crystal, space group, case, functional, result
high-pressure cubic palladium(II) fluoride, -, -, DFT-r2SCAN, computed direct band gap 1.43 eV
Sc2Se2S, "C2/m, monoclinic", "S–Se exchange defect, charge: 0", DFT-r2SCAN, antisite pair formation energy (nearby sites) 0.03 eV
TbNiAl2, Cmcm, "(100) surface, ending in TbNiAl2 over TbNiAl2", DFT-r2SCAN, work function φ 4.2 eV
PbSe3(10-1), "P2_1/m, monoclinic", "outermost layer Se, subsurface Se and Pb", r2SCAN+rVV10, displacement of surface selenium atoms away from the middle of the slab 0.02 Å